- [Hf(C<sub>10</sub>H<sub>12</sub>N<sub>2</sub>O<sub>8</sub>)(H<sub>2</sub>O)<sub>2</sub>](aq), dodecahedral, singlet, ligand bound by 2 amine N and 4 carboxyl O; ligand, in any protonation state: ethylenediaminetetraacetate: ωB97M-V/SMD//B3LYP-D4 with no outer waters lowest Wiberg bond order from Hf to the ligand's carboxyl O 0.52, highest Wiberg bond order from Hf to the ligand's carboxyl O 0.55, lowest Wiberg bond order from Hf to the ligand's amine N 0.33, highest Wiberg bond order from Hf to the ligand's amine N 0.34, lowest Wiberg bond order from Hf to water 0.33, highest Wiberg bond order from Hf to water 0.34